Computed values

Fe4Ir (I4/m, no. 87), +1% [110] uniaxial strain / PBEsol+DMFT / largest screened d-shell local moment in the paramagnetic phase 2.209 μB / max. instantaneous d moment 2.582 μB
TiWRu4Al2 (P4/mmm, no. 123) / PET-OMAD-S (machine-learned potential) / C44 121.9 GPa / Hill-averaged Poisson ratio 0.269 / longitudinal sound speed in the polycrystalline material 6.216 km s⁻¹ / polycrystalline transverse sound velocity 3.493 km s⁻¹ / θ_D^el 482.8 K
CuScS2 (I-42d, no. 122) / r²SCAN / ε_s 10.3
Ti3Mo3AgCu (R3, no. 146) / r²SCAN / V/N 15.5 Å^3/atom
Rb6Au4BrCl (I4/mmm), on the lattice of Cs6Au4BrCl / r²SCAN (remark: without LO-TO splitting) / highest Γ-point phonon frequency 94 cm⁻¹
LiInF4 (Cmmm, no. 65) / GGA-PBEsol / E_f -2.66 eV atom⁻¹
TaGe2 (Fddd, no. 70) / GGA-PBEsol (remark: without LO-TO splitting) / highest Γ-point phonon frequency 268 cm⁻¹
NaPbSb (F-43m, no. 216) / HSE06 / calculated E_g 0.00 eV